DFT (PBEsol) gives the Σ11(77-1)/(-5-57)[1-10] asymmetric tilt GB in fcc Ir (remark: not checked against measurements) a W_sep of 4.58 J/m^2.
HSE06-D3(BJ)//r²SCAN+rVV10 predicts that RuO4 adsorbed on a full inhibitor layer of benzenethiol (bound by PhSH + NH2* → C6H5S* + NH3; 3.4 per nm²), less one molecule per cell, on amorphous Si3N4 film surface with NH2 and NH site densities of 4.3 and 4.3 nm⁻², respectively (A = 1.16 nm² per cell) (remark: not checked against measurements; one patch of a glass that a learned potential made; the slab has a lower form) has a ΔE_ads for the molecularly adsorbed state (negative = stable) of -0.55 eV.
RPBE//r²SCAN+rVV10 predicts that the reaction O-H* + SiH3(NSi2H6) → O-SiH2(NSi2H6)* + H2 (first ligand exchange) on amorphous SiO2 with 4.1 OH per nm² (1.45 nm² cell) (remark: not checked against measurements; one patch of a glass that a learned potential made) has a reactant adsorption energy (negative if bound) of 0.57 eV, a reaction energy ΔE, separated reactants → separated products of -0.67 eV, a reaction energy at the most stable site found, from separated reactants to separated products of -0.56 eV, a pre-desorption reaction energy, from separated reactants to adsorbed products of -0.67 eV and a desorption energy of the gaseous product of -0.01 eV.
LAK on r²SCAN geometries predicts that an O atom (neighbours Zn at 1.87 Å (which has 4 O), Zn at 1.90 Å (3 O), In at 2.04 Å (6 O); 3.32 Å from the defect) at an O vacancy (charge +1; the missing O was bonded to 2 In and 2 Zn; nearest metals Zn at 1.9 Å, In at 2.1 Å, In at 2.4 Å, Ga at 3.0 Å and Zn at 3.4 Å) in InGaZnO4 (amorphous) (remark: a learned potential made the glass; it may ionize in a larger cell; this form is never the stable one in HSE06) has an integrated s spin density within the atom's PAW sphere of 0.006 electrons and a p-orbital spin population in the atom's PAW sphere of 0.042 electrons.
HSE06 ΔSCF on r²SCAN+rVV10 geometries gives a surface Al atom (bonded to 2 F and 3 O, and to Cl of the adsorbate; 3.3 Å below the adsorbate-free surface's top heavy atom) beside intact adsorbed TiCl4 on amorphous Al2O3 with 7.2 F per nm² (coverage 0.90 per nm²) (remark: its lab check passed, but had no case like this; one small patch, and a learned potential made the glass; the surface is metastable, as it has a lower form; partly dissociated, with a bond stretched by over 18%; its calibration, in a metal, may not carry over; a bond of the surface opens) an Al 2p3/2 BE (vs. E_vac of the adsorbate-free surface, one-point calibration to experiment) of 81.67 eV.
ωB97M-V/C-PCM//B3LYP-D4 gives the aqueous oxidation of the Si-Ge bond of SiH(GeH3)2-GeH3 (a cluster model of SiGe) by peracetic acid (3 further explicit waters, etchant at 1 mol/L, an alternative to the lowest path found, one-step oxidation) (remark: this method missed its lab check; ωB97M-V's barriers for Ge and SiGe are far above those from measured etch rates) an overall free-energy barrier ΔG‡ (25 °C, largest climb from the reactants or any earlier minimum) of 145.7 kJ/mol.
ωB97X-D3(BJ) predicts that gaseous RuHI(CO)4 has a permanent dipole moment of 3.87 D.
optB88-vdW on rev-vdW-DF2 geometries gives an ordered monolayer of the alkyne C14H26 (R-C≡CH → RCC* + ½ H2, R = dodecyl) on bare Cu(111) (3.64 molecules per nm², 1 per cell) (remark: this kind of calculation missed its lab check; such changes were mostly too negative; noisy by about 0.05 eV) a work function change upon coating of -1.70 eV.
r²SCAN+rVV10//rev-vdW-DF2 predicts that atomic hydrogen adsorbed on the Rh(211) surface at a cyclopentadienyl precoverage of 2.2 nm⁻² (in-plane cell area 1.78 nm²) (remark: the same calculation in rev-vdW-DF2 missed its lab check on clean surfaces; the slab's lower magnetic state isn't used) has a formation energy relative to H2(g) of -0.60 eV.
HSE06 on r²SCAN geometries predicts that a Ga atom (neighbours O at 1.83, 1.84 and 1.87 Å; nearest metal In at 2.95 Å; 1.89 Å from the defect) with the most spin in its sphere at an O vacancy holding one H (charge 0; as H on metal; the missing O was bonded to 1 In and 2 Ga; nearest metals Ga at 1.9 Å, In at 1.9 Å, Ga at 2.1 Å, Ga at 3.1 Å and Ga at 3.6 Å) in a-InGaZnO (In:Ga:Zn = 2:3:1) (remark: a learned potential made the glass; this form is never the stable one in HSE06) has an integrated s spin density within the atom's PAW sphere of 0.091 electrons, a p-orbital spin population in the atom's PAW sphere of 0.095 electrons and an on-site d spin population (PAW sphere) of 0.009 electrons.
ωB97X-D3(BJ) gives gaseous ScCl3(C2H4)⁻ (doublet, anion of: trichloro(ethylene)scandium) a smallest scandium–chlorine internuclear separation (central atom to ligand) of 2.385 Å, a longest Sc(center)–Cl(ligand) distance of 2.397 Å, a smallest scandium–carbon internuclear separation (central atom to ligand) of 2.330 Å, a longest Sc(center)–C(ligand) distance of 2.375 Å, a smallest C2H4-Sc-Cl angle of 105 degrees and a largest C2H4-Sc-Cl angle of 112 degrees.
optB88-vdW//rev-vdW-DF2 predicts that N2 adsorbed on ethylbenzene-precovered Ru(0001) (1.3 PhEt/nm²) (1.59 nm² cell, PhEt: ethylbenzene) (remark: the same calculation in rev-vdW-DF2 missed its lab check on clean surfaces; the clean surface's cell may differ in width) has a change in adsorption energy relative to the clean surface (positive = weaker binding) of -0.01 eV.